## L12 Ni3Ge [Pm-3m], Pb substituting for Ge, 1 in 8
HSE results
electronic density of states near the Fermi level (within about 0.4 eV): 0.465 states/eV per atom

## monoclinic zinc diarsenide, point defect Ni_Zn (site 1 of 2), 1 out of 8
PET-OMat-S+D3(BJ) (machine-learned potential) results
energy of substitution: 0.38 eV

## NbZr5B5 [C2/m, No. 12]
vdW-DF2 results
electronic density of states near the Fermi level (within about 0.4 eV): 0.522 states/eV per atom

## Sr2Au4InGa3 [P-4m2], neutral Au vacancy (site 1 of 3), 30-atom cell
r²SCAN results
average displacement of first-nearest-neighbor atoms away from the defect site: -0.071 Å
maximum host-atom displacement Δr_max: 0.163 Å

## Mn2K2RbF7 [I4/mmm, No. 139], point defect Al_Mn, 1 out of 4
r²SCAN+rVV10 results
remark: not the ground state
energy of substitution: -0.22 eV

## beta-copper(I) iodide [P-3m1, No. 164], sheet, layer count 3
HISS+SOC results
CBM effective mass: 0.29 mₑ

## BiAcNa2Se4 [P2/m, No. 10], point defect V_Se (q = 0) (next to 1 Ac, 2 Bi and 3 Na), calculated in a cell of 32 atoms
HSE results
remark: doubtful
calculated widest DOS gap near the Fermi level E_F: 0.977 eV

## In2Ir2Sr [P4/nmm, No. 129], point defect In_Ir (q = 0) (4-fold site), vs. pure elements, 30 atoms/cell
HSE results
remark: doubtful: it includes the strain energy of another functional's geometry
E_f: 0.23 eV

## AlNb4B(101) surface [P4/mcc, No. 124], thickness t = 5.8 Å
GGA-PBEsol results
electronic density of states near the Fermi level (within about 0.2 eV): 0.932 states/eV per atom

## NiRuWSi3(11-20) surface [R3m, No. 160], thickness t = 7.8 Å
r²SCAN results
work function Φ: 4.80 eV

## CoPdSi [P4/nmm], (100) surface, 10.5 Å film
GGA-PBEsol results
γ_surf: 2.24 J/m^2

## TaTi3Cu3 [P6mm]
GGA-PBEsol results
electronic density of states near the Fermi level (within about 0.4 eV): 1.179 states/eV per atom
arithmetic mean of the Voigt and Reuss shear moduli: 60.51 GPa
E_Hill: 160.6 GPa
frequency of the highest optical mode at Γ in the computed cell: 325.4 1/cm
mixing energy relative to Ta4Cu3 and Ti4Cu3 in the P6/mmm structure: 13.35 meV atom⁻¹
Poisson's ratio (Hill): 0.327

## Co5Ge3 [P63/mcm, No. 193]
HSE results
remark: doubtful: the run may have ended in a false, metastable or unconverged electronic or spin state
electronic density of states near the Fermi level (within about 0.4 eV): 0.205 states/eV per atom
spin polarization around the Fermi energy: -15.55 %
largest atomic spin magnetic moment: 1.620 μ_B

## GaAuCa2(010) surface [Amm2, No. 38], thickness t = 6.1 Å
r²SCAN+SOC results
work function Φ: 3.20 eV

## Sr3Ga2O6 [I4/mmm], (101) surface, 3.8 Å film
HSE results
γ_surf: 0.81 J/m^2

## TaPt2 [Pnma], (001) surface, 8.5 Å film
mBEEF results
calculated band gap: 0.00 eV